[r²SCAN + Kubo-Greenwood on PBEsol geometries] Ru (space group No. 194), O atoms randomly occupying interstitial sites, defect-to-lattice-site ratio 6.2:100, frozen ions, orientationally averaged (remark: not checked against measurements): residual resistivity ρ0 = 40.9 micro-ohm cm, concentration-normalised residual resistivity of the defects = 6.5 μΩ cm per % of sites
[scalar-relativistic r²SCAN] Sc + As system (two neutral atoms in free space), most stable electronic state found: HOMO energy at 1.2 Å = -3.41 eV, HOMO energy at 1.3 Å = -3.05 eV, HOMO energy at 1.4 Å = -3.47 eV, HOMO energy at 1.5 Å = -3.77 eV, HOMO energy at 1.6 Å = -3.77 eV, HOMO energy at 1.8 Å = -3.94 eV
[r²SCAN + T-matrix and Boltzmann transport] beta-Ga2O3, Ga vacancy, tetrahedral Ga site, -3 charge state, free-carrier scattering neglected, defect concentration 1 × 10²⁰ cm⁻³, T = 300 K, RTA (remark: this method missed its lab check on dopants that give free carriers; the defect's scattering is probably a little low; the change in the bonds probably reaches beyond the atoms calculated; a lower structure may have been missed; this charge state may not be the stable one): frequency up to which the spectral thermal conductivity integrates to 50% of κ_lat = 1.9 THz, phonon mean free path at 50% cumulative thermal conductivity = 79 nm
[r²SCAN+rVV10] tungsten (110) surface, bare before adsorption, with 28.3 × 10¹⁴ H atoms/cm² adsorbed, removal of one surface atom as WH(g), periodic surface cell, 0.85 nm² in area (remark: not checked against measurements; an upper bound): lowest-energy removal cost among the sites examined, any ligands taken off the surface = 8.10 eV
[optB88-vdW//rev-vdW-DF2] Ti(CH3CH(CH3)O) adspecies on (0001)-oriented Ti5Si3 ending in a mixed Si/Ti layer (remark: the same calculation in rev-vdW-DF2 missed its lab check; the program warned about an electronic state): E_form using solid Ti and CH4, H2O and H2 gases as references = -0.31 eV
[r²SCAN on HSE06 geometries] alpha-quartz SiO2, Se atom occupying an O lattice site (Se_O), charge +1, spin 1/2, about C1 symmetry, nucleus: O with 2 Si at 1.58 to 1.62 Å, 3.12 Å from the atom with the most spin: ¹⁷O CQ = -5.03 MHz, site spin magnetisation (Voronoi-cell integration) = 0.028 electrons
[DFT (LDA)] layered hexagonal (held flat) Al0.75Sc0.25N with B on 2.08% of the cation sites, stress-free, one quasi-random Al35Sc12BN48 cell (remark: not checked against measurements): energy referenced to the wurtzite polymorph = 76.7 meV per formula unit
[r²SCAN+rVV10] a free-standing (110) film of 8 cation layers cut from polar orthorhombic (Pca21) ZrO2, polar axis c, with 3 NH3 taken up on each face per 37 Å² cell (remark: not checked against measurements): mean cation–NH2 bond distance for 2-fold coordinated NH2 at the surface = 2.32 angstrom, average Bader charge on surface NH2 groups coordinated to 2 metal atoms = -0.63 e, average Bader charge q of non-cation-bound NH3 at the surface = -0.01 e, ⟨dM–NH3⟩ for 1-coordinate surface NH3 = 2.36 angstrom, mean Bader charge of surface μ_1-NH3 = 0.05 e, mean surface M–(μ_3-O) bond distance = 2.12 angstrom
[DFT-r2SCAN] near-interface N vacancy in Al2O3/GaN(0001), interface 1: Ga-polar GaN(0001) against Al2O3, site 1.5 Å into GaN with 4 Ga neighbours (remark: one site in one model; a metastable level in HSE06; the same calculation in HSE06 missed its lab check): Et − Ev (0/-1), GaN = 2.16 eV
[DFT-r2SCAN] wurtzite AlN with Ca on 8.33% of the cation sites and Si on 8.33% of the cation sites, (0001) film at -3% biaxial strain, one quasi-random Al40Ca4Si4N48 cell (remark: not checked against measurements): a-axis length = 3.050 angstrom, c-axis lattice constant = 5.136 angstrom
[DFT-r2SCAN] amorphous Ga-Zn oxide (Ga:Zn = 1:2), O atom (bonded to 1 Ga and 3 Zn; 3.25 Å from the defect) at interstitial H (charge -1; as a hydroxyl; nearest metals Ga at 2.4 Å, Zn at 2.5 Å, Zn at 2.5 Å, Zn at 2.6 Å and Zn at 3.0 Å) (remark: not checked against measurements; a learned potential made the glass; it may ionize in a larger cell; metals trap two of the electrons, and in HSE06 such forms are almost never as stable as charge +1; without the cell's charged background, about 0.2 eV higher per unit of positive charge; with the core hole its sign may differ): initial-state contribution to the O 1s binding energy shift from the average over O atoms in the defect-free film = 0.27 eV, initial-state contribution to the O 1s binding energy shift, referenced to the same atom with no defect present = -0.18 eV
[DFT-r2SCAN] InGaZnO4 in the amorphous phase, O atom (bonded to 3 In at 2.08 to 2.14 Å), sample 2, generated by quenching, no defect introduced (remark: such values missed their lab check; a learned potential made the glass): ¹⁷O C_Q = 4.91 MHz, ηQ = 0.47